Task: estimate the PBEsol ΔSCF on r²SCAN+rVV10 geometries result for a Ga atom (in C2H5Ga; bonded to C, and to 3 Ru of the surface) of reacted GaEt3 (split into C2H5Ga (on Ru) and 2 × C2H5 (on Ru)) on bare Ru(0001) (coverage 0.99 per nm²) (remark: not checked against measurements; other products may be lower).
Answer: core-level Ga 2p3/2 binding-energy shift (relative to Ga bonded to 3 C in gaseous GaEt3, after adding the adsorbate-free surface's work function) -1.54 eV

Task: estimate the HSE06 on r²SCAN geometries result for an O atom (bonded to 2 In and 1 Zn; 1.88 Å from the defect) at interstitial H (charge +1; as a hydroxyl; nearest metals In at 2.3 Å, Zn at 2.5 Å, In at 2.6 Å, Zn at 3.0 Å and In at 3.1 Å) in amorphous In-Ga-Zn oxide (In:Ga:Zn = 2:1:3) (remark: such values missed their lab check; a learned potential made the glass).
Answer: ¹⁷O quadrupolar coupling constant C_Q 4.27 MHz

Task: estimate the r²SCAN on r²SCAN+rVV10 geometries result for a C atom (in C3H6O; bonded to O and 2 C, and to C of the surface) of reacted acetone (turned into C4H9O (with CH3 from the slab, on Si)) on amorphous SiO₂ surface at a coverage of 4.1 Si-CH₃ groups per nm² (θ = 0.69 nm⁻²) (remark: one small patch, and a learned potential made the glass; other products may be lower).
Answer: Bader effective charge of carbon in the ground state 0.54 e, atoms-in-molecules (AIM) charge on C with the core vacancy present and its charge counted -0.54 e and Bader electrons gained by the adsorbate upon core-hole creation (overestimates the charge transfer) 0.62

Q: What does ωB97M(2)//PBE0-D3(BJ) give for the gas-phase reaction La(tBu)3 → LaH(tBu)2 + Me2C=CH2 (remark: not checked against measurements)?
A: The enthalpy change of the reaction at 298 K is 99.4 kJ/mol.

Task: estimate the r²SCAN result for missing O atom near the interface of amorphous HfO₂ with amorphous In₂O₃ (0.5 Å into the amorphous In2O3 from interface 2, total charge 0, reaction: the O vacancy + H2 → 2 H on its cations) (remark: one path at one site in one model; not checked against measurements).
Answer: E_TS − E_FS 0.38 eV

Task: estimate the r²SCAN result for an O atom (bonded to 3 In and 1 Ga; 3.69 Å from the defect) at an O vacancy holding one H (charge +1; as H on metal; the missing O was bonded to 1 In and 2 Zn; nearest metals Zn at 1.8 Å, In at 2.2 Å, Zn at 2.3 Å, In at 2.8 Å and Ga at 3.1 Å) in amorphous InGaZnO4 (cooled at 270 K/ps) (remark: not checked against measurements; a learned potential made the glass; includes a lasting rearrangement of the glass; without the cell's charged background, about 0.2 eV higher per unit of positive charge; with the core hole its sign may differ).
Answer: ΔE_B(O 1s, initial state) with respect to the pristine-film O average -0.13 eV and initial-state chemical shift of the O 1s XPS binding energy from the same atom's defect-free value 0.17 eV

Q: What does DD-PBE0 on HSE06 geometries give for Mn on Ga's site in wurtzite GaN [P63mc] (charge -1, spin 5/2, about C3v symmetry, nucleus: Ga with 4 N at 1.90 to 1.96 Å, 3.19 Å from the atom with the most spin, mean of 6 alike)?
A: The nuclear quadrupole coupling constant (NQCC) of gallium-69 is -12.8 MHz and the local spin population from Voronoi analysis is 0.011 electrons.

Q: What does ωB97M-V//ωB97X-D3(BJ) give for anion dissociation (ReO₃(NH₂)⁻ → ReO₂(NH₂) + O⁻, gas phase) (remark: not checked against measurements)?
A: The energy of dissociation at 0 K is 5.65 eV.